First-principles data

Q: What does r²SCAN+rVV10 give for Mg2AgGaSe4 (I-42m)?
A: The median energy of optical excitations is 6.042 eV.

Q: What does MGGAC give for B2AsP (P-4m2)?
A: The median energy of optical excitations is 6.736 eV.